DFT results

| compound | symmetry | functional | remark | E_form [eV/atom] |
|---|---|---|---|---|
| Ag2 Au1 Ba1 Pt1 | I4mm | HSE06 | - | -0.38 |
| Cl2 F1 Rb1 | P4/mmm | PET-MAD-S 1.6 (machine-learned potential) | - | -1.55 |
| ordered Mg0.25Zn0.75Se0.5Te0.5 | Cm | MS0 | doubtful: it includes the strain energy of another functional's geometry | -0.71 |
| CaY2AlO | P4/mmm | LAK | - | -1.46 |
| ordered Ga0.2Sc0.4Al0.4N | C2 | r²SCAN | - | -1.45 |
| Mo1 Nb5 Sn2 | P-4m2 | TM | doubtful: it includes the strain energy of another functional's geometry | -0.30 |
| ScSb3S6 | R-3 | SevenNet-l3i5 (machine-learned potential) | - | -0.61 |
| Cu3 Ta1 | P63/mmc | HSE06 | doubtful: it includes the strain energy of another functional's geometry | 0.26 |
| Re7Os | P-6m2 | SG4 | - | -0.03 |
| Cu1 Sb1 Se1 | Pmn21 | PBEsol | - | -0.10 |
| Ca2 S1 Te2 Zn1 | Immm | BEEF-vdW | - | -1.28 |
| Ag3 Co4 Si4 | I-43m | MS-B86bl | - | -0.01 |